First-principles data

1. Al4 cluster on Mo(110), minimum-energy configuration found, non-reacted with the surface: r2SCAN+rVV10 (remark: this method missed its lab check) energy gain per atom on clustering of isolated adatoms (positive if clustering is favourable) 0.32 eV, detachment energy of one atom to an isolated adatom 0.54 eV, formation energy per atom with respect to bulk metal -0.79 eV, energy released per atom on forming the adsorbed cluster from free gas-phase atoms (positive if exothermic) 4.53 eV, fragmentation energy into adsorbed clusters of 2 and 2 atoms 0.54 eV
2. a 2-atom Ir cluster on bare RuAl(110), lowest form found, unreacted with the surface: RPBE (remark: the same calculation in r2SCAN+rVV10 missed its lab check) energy gain per atom on clustering of isolated adatoms (positive if clustering is favourable) 0.40 eV, detachment energy of one atom to an isolated adatom 0.79 eV, formation energy per atom with respect to bulk metal 0.82 eV, energy released per atom on forming the adsorbed cluster from free gas-phase atoms (positive if exothermic) 5.71 eV
3. adsorbed cobalt cluster of 6 atoms on clean ZrN(100), minimum-energy configuration found, non-reacted with the surface: r2SCAN+rVV10 (remark: this method missed its lab check) energy gain per atom on clustering of isolated adatoms (positive if clustering is favourable) 0.87 eV, detachment energy of one atom to an isolated adatom 1.02 eV, energy released per atom on forming the adsorbed cluster from free gas-phase atoms (positive if exothermic) 3.82 eV, fragmentation energy into adsorbed clusters of 4 and 2 atoms 1.80 eV, fragmentation energy into adsorbed clusters of 3 and 3 atoms 2.38 eV
4. cluster of 3 rhodium atoms on a silanized, (101)-oriented α-cristobalite SiO2 substrate with 2.4 trimethylsilyloxy and 2.4 OH groups per square nanometre, minimum-energy configuration found, non-reacted with the surface: GGA-PBEsol (remark: the same calculation in r2SCAN+rVV10 missed its lab check; an atom lies within the surface; may include a change of the surface itself; rests on an intact structure that is metastable against reacting with the surface; a cluster changed between flat and heaped in this method; the flat form isn't level) energy gain per atom on clustering of isolated adatoms (positive if clustering is favourable) 0.73 eV, detachment energy of one atom to an isolated adatom 0.90 eV
5. Nb5 cluster on W(110), minimum-energy configuration found, non-reacted with the surface: RPBE (remark: the same calculation in r2SCAN+rVV10 missed its lab check) energy gain per atom on clustering of isolated adatoms (positive if clustering is favourable) 0.38 eV, detachment energy of one atom to an isolated adatom 0.34 eV, formation energy per atom with respect to bulk metal 0.02 eV, energy released per atom on forming the adsorbed cluster from free gas-phase atoms (positive if exothermic) 6.37 eV, fragmentation energy into adsorbed clusters of 3 and 2 atoms 0.59 eV
6. 2-atom W cluster on chlorinated monoclinic HfO2(-111), with 2.3 terminal Cl and 6.9 bridging Cl per nm², energetically lowest form found, including reactive binding to the surface: HSE06+D3(BJ)//r2SCAN+rVV10 (remark: the same calculation in r2SCAN+rVV10 missed its lab check; may include a change of the surface itself; it reacts with the surface, and a lower structure may well be missing) energy gain per atom on clustering of isolated adatoms (positive if clustering is favourable) 0.52 eV, energy released per atom on forming the adsorbed cluster from free gas-phase atoms (positive if exothermic) 3.98 eV
7. adsorbed tungsten cluster of 2 atoms on clean GaN(10-10), minimum-energy configuration found, non-reacted with the surface: HSE06+D3(BJ)//r2SCAN+rVV10 (remark: the same calculation in r2SCAN+rVV10 missed its lab check; rests on an intact structure that is metastable against reacting with the surface) energy gain per atom on clustering of isolated adatoms (positive if clustering is favourable) 0.80 eV, detachment energy of one atom to an isolated adatom 1.60 eV, energy released per atom on forming the adsorbed cluster from free gas-phase atoms (positive if exothermic) 4.88 eV
8. adsorbed aluminum cluster of 4 atoms on clean NiAl(110), minimum-energy configuration found, non-reacted with the surface: RPBE (remark: the same calculation in r2SCAN+rVV10 missed its lab check; a larger cell may hold a lower, longer shape) energy gain per atom on clustering of isolated adatoms (positive if clustering is favourable) 0.29 eV, detachment energy of one atom to an isolated adatom 0.45 eV, formation energy per atom with respect to bulk metal 0.08 eV, energy released per atom on forming the adsorbed cluster from free gas-phase atoms (positive if exothermic) 3.08 eV, fragmentation energy into adsorbed clusters of 2 and 2 atoms 0.46 eV